Calculated properties

Within r2SCAN meta-GGA, Au2CuSr6 (Pnnm, No. 58) is found to have a mean Sr Bader volume of 32.5 Å3, a mean Cu Bader volume of 54.8 Å3 and a mean Au Bader volume of 61.3 Å3.

Within r2SCAN meta-GGA, YbRe2 (P63/mmc) is found to have a mean Yb Bader volume of 14.1 Å3 and a mean Re Bader volume of 20.0 Å3.

FrI6K5 (C2/m, No. 12) was studied in r2SCAN+rVV10, where its mean Fr Bader volume equals 45.0 Å3, its mean K Bader volume equals 23.6 Å3 and its mean I Bader volume equals 63.7 Å3.

Within r2SCAN+U, Cs2I5OU (I4mm, No. 107) is found to have a mean Cs Bader volume of 43.4 Å3, a mean U Bader volume of 20.0 Å3, a mean O Bader volume of 21.2 Å3 and a mean I Bader volume of 53.9 Å3.

Within r2SCAN meta-GGA, Ni3Pd13 (Amm2) is found to have a mean Ni Bader volume of 11.2 Å3 and a mean Pd Bader volume of 15.1 Å3.

InNi3Sc3 (Cmcm, No. 63) was studied in r2SCAN meta-GGA, where its mean Sc Bader volume equals 11.8 Å3, its mean Ni Bader volume equals 20.3 Å3 and its mean In Bader volume equals 22.6 Å3.

Within r2SCAN meta-GGA, AgO2Sr (P4/mmm, No. 123) is found to have a mean Ag Bader volume of 16.7 Å3, a mean Sr Bader volume of 16.1 Å3 and a mean O Bader volume of 13.2 Å3.

Within r2SCAN meta-GGA, EuKO8W2 (C2/c, No. 15) is found to have a mean K Bader volume of 19.0 Å3, a mean Eu Bader volume of 14.6 Å3, a mean W Bader volume of 9.2 Å3 and a mean O Bader volume of 13.8 Å3.

Within r2SCAN meta-GGA, Fe2Pd6Ti (Fmmm, No. 69) is found to have a mean Ti Bader volume of 9.1 Å3, a mean Fe Bader volume of 10.7 Å3 and a mean Pd Bader volume of 16.9 Å3.

Within r2SCAN meta-GGA, Hf4Zr2Ga3N3 (C2/c) is found to have a mean Hf Bader volume of 13.8 Å3, a mean Zr Bader volume of 14.2 Å3, a mean Ga Bader volume of 22.5 Å3 and a mean N Bader volume of 12.0 Å3.

Pd8Ti2Zr (C2/m, No. 12) was studied in r2SCAN meta-GGA, where its mean Zr Bader volume equals 12.6 Å3, its mean Ti Bader volume equals 9.5 Å3 and its mean Pd Bader volume equals 17.3 Å3.

Within r2SCAN meta-GGA, HfRu2Sn (P4/mmm, No. 123) is found to have a mean Ru Bader volume of 18.6 Å3, a mean Hf Bader volume of 12.4 Å3 and a mean Sn Bader volume of 16.2 Å3.

Mg3Zr4 (P6_3/m, No. 176) was studied in r2SCAN meta-GGA, where its mean Mg Bader volume equals 10.0 Å3 and its mean Zr Bader volume equals 32.2 Å3.

Bi5K3O24P6 (C2/c, No. 15) was studied in r2SCAN meta-GGA, where its mean K Bader volume equals 19.5 Å3, its mean Bi Bader volume equals 17.1 Å3, its mean P Bader volume equals 2.9 Å3 and its mean O Bader volume equals 15.2 Å3.

Within r2SCAN meta-GGA, Ba5Er8Zn4O21 (I4/m) is found to have a mean Ba Bader volume of 22.7 Å3, a mean Er Bader volume of 12.3 Å3, a mean Zn Bader volume of 9.3 Å3 and a mean O Bader volume of 13.2 Å3.

Zn3PBr2Cl (Pm) was studied in r2SCAN+rVV10, where its mean Zn Bader volume equals 14.7 Å3, its mean P Bader volume equals 27.1 Å3, its mean Br Bader volume equals 35.5 Å3 and its mean Cl Bader volume equals 32.9 Å3.

Within r2SCAN meta-GGA, B2Ni8V (C2/m, No. 12) is found to have a mean V Bader volume of 9.2 Å3, a mean Ni Bader volume of 10.7 Å3 and a mean B Bader volume of 7.1 Å3.

Ca3La2P6U (C2/m, No. 12) was studied in r2SCAN+rVV10, where its mean Ca Bader volume equals 14.2 Å3, its mean La Bader volume equals 21.7 Å3, its mean U Bader volume equals 19.4 Å3 and its mean P Bader volume equals 32.6 Å3.

B4PrRu4 (I4_1/acd, No. 142) was studied in r2SCAN meta-GGA, where its mean Pr Bader volume equals 16.5 Å3, its mean Ru Bader volume equals 14.6 Å3 and its mean B Bader volume equals 8.1 Å3.

Within r2SCAN meta-GGA, Pd7Cu2 (P-31m) is found to have a mean Pd Bader volume of 15.1 Å3 and a mean Cu Bader volume of 11.4 Å3.

Within r2SCAN meta-GGA, CeCsF5 (Immm, No. 71) is found to have a mean Cs Bader volume of 37.6 Å3, a mean Ce Bader volume of 16.1 Å3 and a mean F Bader volume of 18.5 Å3.

MnPt6Zn (P4/mmm, No. 123) was studied in r2SCAN meta-GGA, where its mean Mn Bader volume equals 9.5 Å3, its mean Pt Bader volume equals 16.6 Å3 and its mean Zn Bader volume equals 9.8 Å3.

CaFeIr (Imma) was studied in r2SCAN meta-GGA, where its mean Ca Bader volume equals 12.4 Å3, its mean Fe Bader volume equals 15.0 Å3 and its mean Ir Bader volume equals 24.6 Å3.

CaMg14O16V (Pmmm, No. 47) was studied in r2SCAN+U, where its mean Ca Bader volume equals 9.6 Å3, its mean Mg Bader volume equals 4.6 Å3, its mean V Bader volume equals 9.3 Å3 and its mean O Bader volume equals 14.2 Å3.

Within r2SCAN+rVV10, As4Rb4Sr2Ti (Cc, No. 9) is found to have a mean Rb Bader volume of 30.1 Å3, a mean Sr Bader volume of 22.3 Å3, a mean Ti Bader volume of 12.1 Å3 and a mean As Bader volume of 46.4 Å3.

Within r2SCAN+rVV10, C5H9BCl3CuNO3 (Cc) is found to have a mean N Bader volume of 12.6 Å3, a mean H Bader volume of 3.7 Å3, a mean Cu Bader volume of 10.9 Å3, a mean B Bader volume of 1.9 Å3, a mean C Bader volume of 10.7 Å3 and a mean O Bader volume of 17.6 Å3.

Within r2SCAN meta-GGA, Y3Rh5B2 (P4/mbm) is found to have a mean Y Bader volume of 13.9 Å3, a mean Rh Bader volume of 19.5 Å3 and a mean B Bader volume of 8.3 Å3.

ordered ZnTe0.8Se0.2 (P3m1, No. 156) was studied in r2SCAN+rVV10, where its mean Zn Bader volume equals 16.3 Å3, its mean Te Bader volume equals 38.6 Å3 and its mean Se Bader volume equals 33.4 Å3.

Within r2SCAN meta-GGA, AgCaCuY (F-43m, No. 216) is found to have a mean Ca Bader volume of 14.0 Å3, a mean Y Bader volume of 17.9 Å3, a mean Cu Bader volume of 27.4 Å3 and a mean Ag Bader volume of 31.2 Å3.

PdRh3Y4 (P4/mmm, No. 123) was studied in r2SCAN meta-GGA, where its mean Y Bader volume equals 14.8 Å3, its mean Rh Bader volume equals 26.0 Å3 and its mean Pd Bader volume equals 25.1 Å3.

Within r2SCAN meta-GGA, BaBeLa2O5 (P2_1/c, No. 14) is found to have a mean Ba Bader volume of 21.6 Å3, a mean La Bader volume of 17.6 Å3, a mean Be Bader volume of 1.4 Å3 and a mean O Bader volume of 13.7 Å3.

C11H10Br2O2 (P-1) was studied in r2SCAN+rVV10, where its mean C Bader volume equals 9.2 Å3, its mean H Bader volume equals 6.3 Å3, its mean O Bader volume equals 15.4 Å3 and its mean Br Bader volume equals 34.1 Å3.